Computed values

Crystal	Symmetry	System	Theory	Remark	Result
monoclinic Nb3CN2	C2/m	(001) plane strained biaxially by -1.5%	PET-OMAD-S (machine-learned potential)	-	strain energy Es 7.888 meV/atom; average in-plane stress (tensile positive) -7.961 GPa
trigonal ordered W0.25Mo0.75N	P-3m1	under uniaxial strain of -2.25% in the [0001] direction	DFT (PBE)	-	average DOS within approximately ±0.2 eV of the Fermi level 0.376 states/eV per atom
tetragonal Na2Zn	I4/mcm	-	DFT-LDA	-	average DOS within approximately ±0.2 eV of the Fermi level 0.429 states/eV per atom
rhombohedral Hf5Al2C3	R-3m	-	DFT (PBE)	-	atomic volume 15.9 Å^3/atom
monoclinic In4AlP4Bi	Cm	-	SevenNet-0 (machine-learned potential)	-	heat of formation -0.19 eV per atom
gamma-TaNO	-	under uniaxial strain of -0.8% in the [001] direction	MACE-MPA-0 (machine-learned potential)	-	strain energy Es 0.713 meV/atom; uniaxial normal stress (compression negative) -2.048 GPa
trigonal ZrSn3S4Se4	P3m1	(0001) plane strained biaxially by +2.4%	PBE+D3(BJ)	-	strain component in the direction normal to (0001) -1.813 %
PbFCl	P63/mmc	+1% uniaxial strain along [0001], other dimensions held	DFT (PBE)	without LO-TO splitting	top zone-centre optical mode 235 cm^-1
tetragonal Cd2HgBr3I3	I-4m2	under 1 GPa pressure	PBE+D3(BJ)	-	unit-cell parameter a 4.867 angstrom; c 24.18 angstrom; ρ 6.065 g cm⁻³; ⟨dNN⟩ 2.891 angstrom; shortest Br–neighbor distance in the first coordination shell 2.839 angstrom; distance from bromine to the furthest atom in its first coordination sphere 3.441 angstrom
Y3InN4	R-3m	-	DFT-LDA	-	calculated band-gap energy 0.86 eV
V5B2Si	I4/mcm	+3% uniaxial strain along [110], other dimensions held	r2SCAN meta-GGA	doubtful	strain energy Es 13.96 meV/atom
orthorhombic Cu5NiSn2	Amm2	(010) plane strained biaxially by -2%	r2SCAN meta-GGA	-	atomic volume 13.6 Å^3/atom
tetragonal PtPb2	I4/mmm	-	DFT (PBEsol)	-	average DOS within approximately ±0.2 eV of the Fermi level 0.602 states/eV per atom; Fermi velocity averaged over the Fermi surface 7.540 10⁵ m/s
cubic rubidium magnesium fluoride (RbMgF3)	Pm-3m	keeping the CsMgF3 lattice	HSE06@PBE	-	calculated band-gap energy 8.49 eV
tetragonal KNiFeAs2	I-4m2	-	LAK	-	average DOS within approximately ±0.2 eV of the Fermi level 0.408 states/eV per atom
tetragonal Cs3BrI2	P4/mmm	(001) plane strained biaxially by +0.5%	DFT-LDA	-	atomic volume 41.1 Å^3/atom
rhombohedral ordered AlAs0.5Sb0.5	R3m	(11-20) plane strained biaxially by +1%	CHGNet 0.3.0 (machine-learned potential)	-	strain energy Es 0.648 meV/atom; average in-plane stress (tensile positive) 0.357 GPa
tetragonal InNaS	P4/mmm	-	DFT (PBE)	-	heat of formation -0.48 eV per atom
MoSiC2	P3m1	+3% uniaxial strain along [0001]	r2SCAN meta-GGA	-	average lateral strain -0.632 %
rhombohedral BaAg2Ga	R-3m	(0001) plane strained biaxially by +1.5%	DFT-LDA	-	average DOS within approximately ±0.2 eV of the Fermi level 0.565 states/eV per atom
CrMoN2	Cm	-	DFT (PBE)	doubtful: the cells may differ in a second way, such as a distortion that only some of them made, so their differences needn't come from the stated change	average DOS within approximately ±0.4 eV of the Fermi level 0.534 states/eV per atom
monoclinic SbNb2AsO10	Pm	(001) plane strained biaxially by +1.2%	r2SCAN meta-GGA	doubtful: the gap is so narrow that the bands may be crossed or inverted	calculated band-gap energy 0.03 eV
tetragonal Cr2Tl	I4/mmm	under uniaxial strain of +1.5% in the [001] direction, other dimensions fixed	DFT (PBE)	without LO-TO splitting	top zone-centre optical mode 321 cm^-1
cubic In2Sn2O7	Fd-3m	under 6 GPa pressure	r2SCAN meta-GGA	-	electron band mass 0.20 m_e